DFT results

We ran HSE06 on r²SCAN+rVV10 geometries on polar orthorhombic (Pca21) ZrO2 with Y on 6.25% of the cation sites and F on 3.12% of the anion sites (unstressed, one Zr30Y2O62F2 SQS, uniform polarization inversion, SA-type oxygen displacement across the cation planes, Pbcm structure on the path) and found that its theoretical band-gap energy (at the transition state) is 5.57 eV. When a substitutional arsenic impurity at the silicon site (As_Si) in zircon (ZrSiO4) (atoms exchanged with reservoirs of the pure elements) is calculated with rev-vdW-DF2 with HSE06 band edges (remark: not checked against measurements), the defect formation enthalpy with the Fermi energy at midgap is 5.79 eV and the thermodynamically stable charge state at EF = E_VBM + Eg/2 is 1 e.